First-principles data

Task: estimate the r²SCAN+rVV10 result for SiMeCl3 adsorbed on a free monolayer of MoS2 (intact molecule, surface coverage 0.72 nm^-2).
Answer: shortest nonbonded distance from adsorbate Cl to surface S 3.66 Å, largest change in Si-Cl bond length on adsorption 0.004 Å, largest change in Si-C bond length on adsorption -0.002 Å and largest change in C-H bond length on adsorption 0.000 Å

Q: What does r²SCAN+rVV10 give for BCl<sub>3</sub> on a free-standing WS<sub>2</sub> monolayer (intact molecule, surface coverage 0.72 nm^-2)?
A: The shortest nonbonded distance from adsorbate Cl to surface S is 3.75 Å and the largest change in B-Cl bond length on adsorption is 0.001 Å.